We ran HSE06 on a (11-1) slab of Cu₂ZnSiSe₃S (space group No. 8) (terminated by Cu over Se, from the bulk band edges) and found that its IP is 6.0 eV. When SnGeS₃ (space group No. 14) is calculated with r²SCAN+rVV10, the monolayer thickness between outermost atomic centers is 7.29 Å, the center-to-center distance between adjacent layers in the bulk is 7.06 Å and the nearest atom-pair distance across the interlayer gap is 3.56 Å. When a Schottky defect (V_cation + V_anion) in CsF (rock-salt) is calculated with RPA+ on r²SCAN's orbitals, the defect formation energy (components far apart, each fully charged) is 1.89 eV. When a (20-1) slab of ordered AgInSe₀.₅S₁.₅ (space group No. 5) (terminated by Ag over S, from the bulk band edges) is calculated with HSE06, the EA is 4.8 eV.